{"compound": "copper niobium fluoride (CuNbF6)", "space_group": "Fm-3m", "method": "HSE06 with spin–orbit coupling", "remark": "The electrons are so heavy that they may hop rather than move in bands, which the calculation assumes", "ratio of electrical conductivity to relaxation time at 900 K without doping [×10¹⁸ per Ω m s]": 0.00020}
{"compound": "RhBi2", "space_group": "P21/c", "method": "HSE06 with spin–orbit coupling", "ratio of electrical conductivity to relaxation time at 300 K without doping [×10¹⁸ per Ω m s]": 12, "ratio of electrical conductivity to relaxation time at 600 K without doping [×10¹⁸ per Ω m s]": 22, "ratio of electrical conductivity to relaxation time at 900 K without doping [×10¹⁸ per Ω m s]": 34}
{"compound": "C11H9CuIN3O", "space_group": "P-1", "method": "r2SCAN with spin–orbit coupling", "remark": "The undoped crystal's own electrons and holes change the coefficient by 10 μV/K or more up to 10¹⁹ per cm³ at 900 K, and the second set's often at heavier doping and lower temperature too. Those values, of which some even have their sign reversed, hang on the gap, and on giving electrons and holes the same relaxation time. r2SCAN usually makes a gap too narrow. HSE06 gives these bands a gap of 2.62 eV; The holes are so heavy that they may hop rather than move in bands, which the calculation assumes", "ratio of electrical conductivity to relaxation time at 900 K without doping [×10¹⁸ per Ω m s]": 0.0011}
{"compound": "Y2CdGe2", "space_group": "P4/mbm", "method": "r2SCAN with spin–orbit coupling", "remark": "The undoped crystal's own electrons and holes change the coefficient by 10 μV/K or more up to 10²¹ per cm³ at 300 K, up to 10²¹ at 600 K and up to 10²¹ at 900 K, and the second set's often at heavier doping and lower temperature too. Those values, of which some even have their sign reversed, hang on the overlap, and on giving electrons and holes the same relaxation time. r2SCAN can close a real gap. HSE06 gives these bands no gap", "ratio of electrical conductivity to relaxation time at 300 K without doping [×10¹⁸ per Ω m s]": 170, "ratio of electrical conductivity to relaxation time at 600 K without doping [×10¹⁸ per Ω m s]": 170, "ratio of electrical conductivity to relaxation time at 900 K without doping [×10¹⁸ per Ω m s]": 170}
{"compound": "palladium bismuth sulfide (Pd3Bi2S2)", "space_group": "C2/m", "method": "HSE06 with spin–orbit coupling", "intrinsic electrical conductivity in the most conductive direction divided by the relaxation time at 300 K [×10¹⁸ per Ω m s]": 260, "intrinsic electrical conductivity in the most conductive direction divided by the relaxation time at 600 K [×10¹⁸ per Ω m s]": 260, "intrinsic electrical conductivity in the most conductive direction divided by the relaxation time at 900 K [×10¹⁸ per Ω m s]": 250, "second-largest eigenvalue of the σ/τ tensor at zero doping and 300 K [×10¹⁸ per Ω m s]": 200, "second-largest eigenvalue of the σ/τ tensor at zero doping and 600 K [×10¹⁸ per Ω m s]": 190, "second-largest eigenvalue of the σ/τ tensor at zero doping and 900 K [×10¹⁸ per Ω m s]": 190}
{"compound": "Li2B2Se5", "space_group": "C2/c", "method": "r2SCAN with spin–orbit coupling", "intrinsic electrical conductivity in the most conductive direction divided by the relaxation time at 900 K [×10¹⁸ per Ω m s]": 5e-05, "second-largest eigenvalue of the σ/τ tensor at zero doping and 900 K [×10¹⁸ per Ω m s]": 4e-05, "undoped electrical conductivity over relaxation time along the third principal axis at 900 K [×10¹⁸ per Ω m s]": 1.6e-05}
{"compound": "orthorhombic perovskite barium metaplumbate", "method": "r2SCAN with spin–orbit coupling", "remark": "The undoped crystal's own electrons and holes change the coefficient by 10 μV/K or more up to 10¹⁸ per cm³ at 300 K, up to 10²⁰ at 600 K and up to 10²⁰ at 900 K, and the second set's often at heavier doping and lower temperature too. Those values, of which some even have their sign reversed, hang on the gap, and on giving electrons and holes the same relaxation time. r2SCAN usually makes a gap too narrow. HSE06 gives these bands a gap of 0.49 eV", "ratio of electrical conductivity to relaxation time at 300 K without doping [×10¹⁸ per Ω m s]": 0.016, "ratio of electrical conductivity to relaxation time at 600 K without doping [×10¹⁸ per Ω m s]": 0.60, "ratio of electrical conductivity to relaxation time at 900 K without doping [×10¹⁸ per Ω m s]": 2.6}
{"compound": "AgInGeTe4", "space_group": "I-4", "method": "HSE06 with spin–orbit coupling", "ratio of electrical conductivity to relaxation time at 600 K without doping [×10¹⁸ per Ω m s]": 8.9e-05, "ratio of electrical conductivity to relaxation time at 900 K without doping [×10¹⁸ per Ω m s]": 0.0067}
{"compound": "Bi2Ge2S5", "space_group": "P-3m1", "method": "HSE06 with spin–orbit coupling", "ratio of electrical conductivity to relaxation time at 300 K without doping [×10¹⁸ per Ω m s]": 1.4e-05, "ratio of electrical conductivity to relaxation time at 600 K without doping [×10¹⁸ per Ω m s]": 0.016, "ratio of electrical conductivity to relaxation time at 900 K without doping [×10¹⁸ per Ω m s]": 0.20}
{"compound": "CdI2-type zirconium diselenide", "method": "r2SCAN with spin–orbit coupling", "remark": "The undoped crystal's own electrons and holes change the coefficient by 10 μV/K or more up to 10¹⁹ per cm³ at 600 K and up to 10¹⁹ at 900 K, and the second set's often at heavier doping and lower temperature too. Those values hang on the gap, and on giving electrons and holes the same relaxation time. r2SCAN usually makes a gap too narrow. HSE06 gives these bands a gap of 0.80 eV", "ratio of electrical conductivity to relaxation time at 300 K without doping [×10¹⁸ per Ω m s]": 0.00026, "ratio of electrical conductivity to relaxation time at 600 K without doping [×10¹⁸ per Ω m s]": 0.091, "ratio of electrical conductivity to relaxation time at 900 K without doping [×10¹⁸ per Ω m s]": 0.84}
{"compound": "Li-Y-Ga compound LiYGa4", "space_group": "P-6m2", "method": "r2SCAN with spin–orbit coupling", "remark": "The undoped crystal's own electrons and holes change the coefficient by 10 μV/K or more up to 10²⁰ per cm³ at 300 K, up to 10²⁰ at 600 K and up to 10²⁰ at 900 K, and the second set's often at heavier doping and lower temperature too. Those values, of which some even have their sign reversed, hang on the overlap, and on giving electrons and holes the same relaxation time. r2SCAN can close a real gap. HSE06 gives these bands no gap", "ratio of electrical conductivity to relaxation time at 300 K without doping [×10¹⁸ per Ω m s]": 65, "ratio of electrical conductivity to relaxation time at 600 K without doping [×10¹⁸ per Ω m s]": 67, "ratio of electrical conductivity to relaxation time at 900 K without doping [×10¹⁸ per Ω m s]": 72}
{"compound": "iridium bismuth arsenide (IrBiAs)", "space_group": "P2_1/c", "method": "r2SCAN with spin–orbit coupling", "remark": "The undoped crystal's own electrons and holes change the coefficient by 10 μV/K or more up to 10¹⁸ per cm³ at 300 K, up to 10²⁰ at 600 K and up to 10²⁰ at 900 K, and the second set's often at heavier doping and lower temperature too. Those values hang on the gap, and on giving electrons and holes the same relaxation time. r2SCAN usually makes a gap too narrow. HSE06 gives these bands a gap of 0.35 eV", "undoped electrical conductivity over relaxation time along the third principal axis at 300 K [×10¹⁸ per Ω m s]": 0.066, "undoped electrical conductivity over relaxation time along the third principal axis at 600 K [×10¹⁸ per Ω m s]": 0.85, "undoped electrical conductivity over relaxation time along the third principal axis at 900 K [×10¹⁸ per Ω m s]": 2.6}